First-principles data

r2SCAN+SOC run on A15 Nb₃Si, Pd at the Nb position, on 1 of 24 sublattice sites finished: electronic density of states near the Fermi level (within about 0.4 eV) = 0.833 states/eV per atom
HSE06 run on SrLaPt₂P₂ (#194), neutral Pt interstitial, cell size N_atoms = 48 finished: electronic density of states near the Fermi level (within about 0.4 eV) = 0.219 states/eV per atom
AM05 run on Ta₃WCu₄Al₄ (#8), Zr at the Ta position (next to 5 Al, 7 Cu, 3 Ta and 1 W), dopant: Zr, 16.7% (remark: doubtful: the average over energy may be far from the value at the Fermi level itself, and can even change the other way) finished: electronic density of states near the Fermi level (within about 0.4 eV) = 0.532 states/eV per atom
HSE06 run on copper selenophosphate (#215) finished: electronic density of states near the Fermi level (within about 0.4 eV) = 0.156 states/eV per atom
r2SCAN+SOC run on La8As3P3N (R-3m), neutral P vacancy, 30-atom cell finished: electronic density of states near the Fermi level (within about 0.4 eV) = 0.644 states/eV per atom
r²SCAN run on Pt₂PdSi₄ (#166), Au at the Pt position, on 1 of 8 sublattice sites finished: electronic density of states near the Fermi level (within about 0.4 eV) = 0.291 states/eV per atom
HSE06 run on La5Co2Te (Fmmm) (remark: doubtful: this method may have relaxed the cell to another structure than the given one) finished: electronic density of states near the Fermi level (within about 0.4 eV) = 0.748 states/eV per atom
r²SCAN run on Sc₄RuInGa₂ (#166), neutral In on the Sc site (8-fold site), cell size N_atoms = 32 finished: electronic density of states near the Fermi level (within about 0.4 eV) = 0.446 states/eV per atom